DFT results

Task: estimate the r2SCAN+rVV10 result for the reaction C3H9Si* + H2 → C3H10Si + H* at a full inhibitor layer of (diethylamino)trimethylsilane (bound by SiMe3(NEt2) + H* → SiC3H9* + C4H11N; 2.8 per nm²) on OH-terminated amorphous SiO2 (4.1 OH nm⁻²) (1.45 nm² supercell) (remark: one patch of a glass that a learned potential made; the slab has a lower form).
Answer: length of the new H-O bond in the product 0.96 Å

Task: estimate the RPBE-D3(0) on r2SCAN+rVV10 geometries result for one P atom on free-standing monolayer h-BN with a divacancy (position: landing site) (remark: bonds of the sheet break open).
Answer: net spin moment 1 μB